At the HSE06 hybrid DFT level, a 2D sheet of GaTe shows an electron affinity of 3.47 eV.
According to DFT-LDA, a sheet of Sn2SSe has an electron affinity of 3.61 eV.
According to DFT (PBEsol), a 2D sheet of Bi2Te2Se (under an in-plane biaxial strain of +1%) has an electron affinity of 4.75 eV.
According to HSE06 hybrid DFT, a sheet of HfTiS2Se2 (remark: doubtful: the step to a band edge, which was taken from another method's bands, may not hold here) has an electron affinity of 5.15 eV.
At the HSE06@PBE level, a sheet of WMoS2Se2 (+1.5% biaxial strain in its plane) shows an electron affinity of 3.67 eV.
At the DFT (PBEsol) level, a 2D sheet of GeSe shows an electron affinity of 3.44 eV.
According to HSE06@PBE, a 2D sheet of BiSb3Se6 (under an in-plane biaxial strain of +1.5%) has an electron affinity of 4.91 eV.
According to DFT (PBE), a 2D sheet of ZrPtS2Se2 (under an in-plane biaxial strain of +0.8%) (remark: doubtful) has an electron affinity of 5.22 eV.
At the DFT (PBEsol) level, a 2D sheet of ordered SnS1.5Se0.5 (remark: doubtful) shows an electron affinity of 5.19 eV.
According to DFT (PBE), a 2D sheet of AuCl (under an in-plane biaxial strain of +1%) has an electron affinity of 3.54 eV.
According to r2SCAN meta-GGA, a sheet of BiInSeTe2 has an electron affinity of 4.95 eV.
According to HSE06@PBE, a 2D sheet of Bi2S3 has an electron affinity of 5.13 eV.
At the DFT (PBE) level, a 2D sheet of BiOCl shows an electron affinity of 5.22 eV.
At the DFT (PBE) level, a 2D sheet of In2ScSbSe2Te4 (cell parameters taken from Bi2ScSbSe2Te4) (remark: doubtful) shows an electron affinity of 5.23 eV.
According to DFT-LDA, a 2D sheet of SnSe2 has an electron affinity of 5.43 eV.
According to PBEsol+D3, a 2D sheet of ordered In0.5Ga0.5Se (cell parameters taken from InGaS2) (remark: doubtful) has an electron affinity of 3.77 eV.
At the DFT (PBE) level, a sheet of LaYGeI2 (-1.5% biaxial strain in its plane) (remark: doubtful) shows an electron affinity of 4.55 eV.
At the r2SCAN meta-GGA level, a sheet of BiAs3Se3Te3 (remark: doubtful) shows an electron affinity of 4.67 eV.
At the PBE0@PBE level, a 2D sheet of Zn2PCl (remark: doubtful) shows an electron affinity of 3.21 eV.
At the DFT-LDA level, a 2D sheet of ordered ZrSe1.5S1.5 (under an in-plane biaxial strain of -1%) (remark: doubtful) shows an electron affinity of 5.06 eV.
According to DFT (PBEsol), a 2D sheet of ZrSSe has an electron affinity of 5.26 eV.
According to HSE06 hybrid DFT, a sheet of W2S3Se (remark: doubtful) has an electron affinity of 3.89 eV.
At the HSE06@PBE level, a sheet of Hf2Sn2TeS3Se4 shows an electron affinity of 5.78 eV.
At the HSE06@PBE level, a 2D sheet of ordered In0.75Ga0.25Te (under an in-plane biaxial strain of +3%) shows an electron affinity of 4.25 eV.